First-principles data

| Compound | Space group | Method | Net moment [μB/atom] |
|---|---|---|---|
| Hf2ZrOs3Ir3Al3 | P3m1 | r2SCAN meta-GGA | 0.00 |